formula	space group	theory	result
Ca2ZnGe	P21/m	r2SCAN meta-GGA	(ρλ)_max (worst transport axis) 849 ×10⁻¹⁶ Ω m²
Mg4Co	Ibam	r2SCAN meta-GGA	(ρλ)_max (worst transport axis) 19.9 ×10⁻¹⁶ Ω m²; current spin polarization 64 %
tetragonal Ba₂Au₄In₃Sn	P-4m2	r2SCAN meta-GGA	(ρλ)_max (worst transport axis) 47.6 ×10⁻¹⁶ Ω m²
tetragonal Ti₂NbZn₃	P4/mmm	r2SCAN meta-GGA	(ρλ)_max (worst transport axis) 28.4 ×10⁻¹⁶ Ω m²
monoclinic Hf₃ZnN	C2/m	r2SCAN meta-GGA	(ρλ)_max (worst transport axis) 50.5 ×10⁻¹⁶ Ω m²
monoclinic Hf₄Co₂AsP	Pm	r2SCAN meta-GGA	(ρλ)_max (worst transport axis) 24.4 ×10⁻¹⁶ Ω m²
Co2NiPd6	Fmmm	r2SCAN meta-GGA	(ρλ)_max (worst transport axis) 12.4 ×10⁻¹⁶ Ω m²; current spin polarization 41 %
monoclinic Sr₂ZnInN	P2₁/m	r2SCAN+rVV10	(ρλ)_max (worst transport axis) 306 ×10⁻¹⁶ Ω m²
orthorhombic Cu(O₂)F	C222₁	r2SCAN+rVV10	(ρλ)_max (worst transport axis) 107 ×10⁻¹⁶ Ω m²
monoclinic Mg₃In₈	C2/m	r2SCAN meta-GGA	(ρλ)_max (worst transport axis) 11.6 ×10⁻¹⁶ Ω m²
tetragonal SrRhZnSn₂	P4/nmm	r2SCAN meta-GGA	(ρλ)_max (worst transport axis) 28.2 ×10⁻¹⁶ Ω m²
monoclinic ZrTiAu₆	C2/m	r2SCAN meta-GGA	(ρλ)_max (worst transport axis) 24.2 ×10⁻¹⁶ Ω m²